Computed values

| compound | space group | case | functional | remark | result |
|---|---|---|---|---|---|
| cadmium zinc sulfide (Cd<sub>3</sub>Zn<sub>2</sub>S<sub>5</sub>) | #119 | - | r²SCAN | without LO-TO splitting | highest zone-center phonon frequency 315 cm⁻¹ |
| HgGe<sub>2</sub>Sn<sub>2</sub>Te<sub>5</sub> | #44 | - | r²SCAN | - | density of states within about 0.2 eV of the Fermi level 0.277 states/eV per atom |
| GdGa3O6 | R3 | - | AM05+U+SOC | - | largest spin moment on one atom 6.823 μB; largest orbital moment on one atom, in size 0.009 μB |
| rutile VO<sub>2</sub> | - | - | rev-vdW-DF2 | - | density of states within about 0.2 eV of the Fermi level 0.522 states/eV per atom; spin polarisation near the Fermi level 89.64 %; largest spin moment on one atom 1.030 μB |
| Ag3TiF7 | R3m | +1% uniaxial strain along [11-20] | r²SCAN | without LO-TO splitting | highest zone-center phonon frequency 547 cm⁻¹ |
| MgNiO2 | Pmmm | -1.5% uniaxial strain along [001] | DD-RSH-CAM | - | net magnetic moment 0.00 μB per atom |
| MgYZn2Hg | I-4m2 | - | r²SCAN | - | volume 20.3 Å³ per atom |
| MgAg2SnTe4 | P-42m | - | TASK | doubtful: the gap is so narrow that the bands may be crossed or inverted | calculated band gap 0.11 eV |